Calculated properties

## free-standing (101) slab of tetragonal (P42/nmc) HfO2 with 6 cation layers, indexed using lattice constants 3.6 × 3.6 × 5.2 Å, uncoated, 1 V_O and 2 Hf-site Dy per lateral cell of 45 Å², dopants confined to the second cation plane from the top
r2SCAN on r2SCAN+rVV10 geometries results
remark: the same calculation in r2SCAN+rVV10 missed its lab check; the doped film is only metastable; the doped film is only metastable with the dopants in the middle
segregation energy from the film's middle (negative if favorable): -0.493 eV per Dy